Calculated properties

α-cristobalite SiO$_{2}$(101) terminated by 4.9 non-geminal single silanol groups per nm², reaction O-H* + Sb(NMe2)3 → O-Sb(NMe2)2* + HNMe2 (first ligand exchange), 1.63 nm² cell / ωB97M-V//r2SCAN+rVV10 with a CCSD(T) cluster correction (remark: not checked against measurements) / adsorption energy before reaction (negative if bound): -1.05 eV / reaction energy (from the separated reactants to the separated products): -1.14 eV / reaction energy (from the separated reactants to the adsorbed products, before desorption): -1.12 eV / desorption energy of the gaseous product: -0.02 eV